Compound; Space group; Theory; Mean electron effective mass [m_e]
C14H19N7; P-1; r²SCAN+rVV10; 7.10
MgMn2P2O8F2; P-1; r²SCAN+U; 5.90
C26H16N8O2; P-1; r²SCAN+rVV10; 2.70
Tl3Pu3TiS8; R-3m; r²SCAN+rVV10; 0.56
HfPdBaSe3; Cmcm; DFT-r2SCAN; 0.57
PdNiO3; C2/c; r²SCAN+U; 1.90
KTlSe; P21/m; r²SCAN+rVV10; 0.42
LiRb2SbBr6; Fm-3m; r²SCAN+rVV10; 0.51
MnScInTe3; Cmcm; r²SCAN+rVV10; 1.70
SnHfSi2O7; C2; DFT-r2SCAN; 1.20
FeMg3Si2O8; Pmc2_1; r²SCAN+U; 0.60
K3AtBr2; P-3m1; r²SCAN+rVV10; 0.35
Na2YAcS4; P2/m; r²SCAN+rVV10; 0.61
BaCr2O7; C2/c; DFT-r2SCAN; 9.70
Na2CaV4O12; P4/nbm; DFT-r2SCAN; 34.00
ReYbO3; Pnma; DFT-r2SCAN; 1.60
C30H22Co2N4O10; P-1; r²SCAN+rVV10; 35.00
RuCrCa2O6; P2_1/c; r²SCAN+U; 1.50
C11H14N2O4; P-1; r²SCAN+rVV10; 41.00
VO5P; C2/c; DFT-r2SCAN; 1.20
AlBiBa2S5; Pnma; r²SCAN+rVV10; 0.91
Mn2(SO4)(OH)2; C2/c; r²SCAN+U; 0.50
Al2GaSb3; Cc; r²SCAN+rVV10; 0.27
V3Fr2O8; P4bm; r²SCAN+U; 10.00